Calculated properties

a-InGaZnO₄ (low density, 5.53 g/cc), In atom (bonded to 5 O; 3.98 Å from the defect) at an O vacancy holding two H (charge +2; as one H on metal and a hydroxyl; the missing O was bonded to 1 In and 2 Ga; nearest metals Ga at 1.7 Å, In at 2.2 Å, Ga at 2.5 Å, Zn at 3.0 Å and Ga at 3.5 Å) by LAK on r2SCAN geometries (remark: such values missed their lab check, which had only other elements; a learned potential made the glass; the sign means little, as η is near 1) → quadrupole coupling C_Q of ¹¹⁵In -202 MHz